Calculated properties

When a surface F atom (bonded to 2 Hf; 0.3 Å below the adsorbate-free surface's top heavy atom; one of 2 alike) beside intact adsorbed AlCl3 on fluorinated (-111) face of monoclinic-phase HfO2 carrying 18.3 fluorine atoms per square nanometer (surface coverage 0.76 nm⁻²) is calculated with r2SCAN+rVV10 (remark: the surface is metastable, as it has a lower form; a bond of the surface opens), the length of the shortest fluorine–hafnium bond is 2.02 Å and the largest bonded F–Hf distance is 2.32 Å.